Computed values

Calculations on MnCo<sub>4</sub>Al<sub>5</sub>(101) surface (P4/mmm) (thickness t = 11.1 Å) with PBEsol yield a work function φ of 4.1 eV. With PET-OMat-S (machine-learned potential), we obtain for Ba<sub>6</sub>Sn<sub>3</sub>AlIn<sub>2</sub> (Cm) a compression modulus of 15 GPa.